1. WS$_2$, PKA on the W sublattice, 2H, bonded to 6 S, 150 atoms at 0 K, r2SCAN+rVV10 lattice, kick [-1 0.52 0.48 0.11], 36° off bond, 0.9 Å impact parameter with the W atom 3.0 Å ahead, one run after a 35.7 eV kick: r2SCAN molecular dynamics time of the highest potential energy 153.1 fs, distance of the struck atom from its site (at the highest potential energy) 3.30 Å, closest S-S approach in the cell 1.95 Å, closest S-W approach in the cell 1.83 Å, closest W-W approach in the cell 1.83 Å